Formula, Space group, System, Theory, Remark, Result
Ca-Au-Ga compound CaAu6Ga2, "P-31m, #162", "neutral missing Ga atom, 27-atom cell, μ_i = μ_i(pure element)", SevenNet-0 (machine-learned potential), -, defect formation energy 0.90 eV
Mg2NF, I41/amd, "(001) surface, 10.0 Å film", r2SCAN, -, ionization energy 4.24 eV
V-Mo compound VMo, "Pm-3m, #221", -, WC, -, density of states within about 0.2 eV of the Fermi level 0.691 states/eV per atom; mean Fermi velocity 6.611 10⁵ m/s
ordered SnS1.5Se0.5, "Cm, #8", "freestanding sheet, 2-layer slab", r²SCAN+D3(BJ), doubtful, electron affinity 5.40 eV
LiYPo2, "R-3m, #166", -, PET-MAD-S 1.6 (machine-learned potential), -, elastic constant C44 10.01 GPa; Poisson's ratio (Hill average) 0.284; longitudinal speed of sound in a polycrystal 2.807 km/s; transverse speed of sound in a polycrystal 1.540 km/s; elastic Debye temperature 163.4 K
Ir-Cu-In compound IrCu2In3, "C2/m, #12", -, r²SCAN+rVV10, -, density of states within about 0.4 eV of the Fermi level 0.296 states/eV per atom
Zr3S2Se3Te, "Cm, #8", "freestanding sheet, number of layers: 1", r2SCAN, -, electron affinity 5.09 eV
barium yttrium copper germanide BaYCu2Ge2, "P-3m1, #164", "neutral interstitial O, 24-atom cell, μ_i = μ_i(pure element)", MACE-MPA-0 (machine-learned potential), -, defect formation energy -3.41 eV
Sr-Ca-Au compound SrCa2Au, "P4mm, #99", "(1 1 0) surface, t_film = 5.3 Å", HSE12s+SOC, -, density of states within about 0.2 eV of the Fermi level 0.747 states/eV per atom
Pd-Au-Cu compound Pd2Au2Cu, "C2/m, #12", "(1 1 0) surface, t_film = 10.6 Å", PBEsol, -, density of states within about 0.2 eV of the Fermi level 0.613 states/eV per atom
hafnium niobium carbide Hf2NbC3, "P-3m1, #164", -, LAK, -, density of states within about 0.4 eV of the Fermi level 0.226 states/eV per atom
barium ruthenium oxide Ba2Ru3O10, "P-1, #2", "neutral interstitial H, 30-atom cell, μ_i = μ_i(pure element)", r²SCAN+D3(BJ), -, defect formation energy -2.06 eV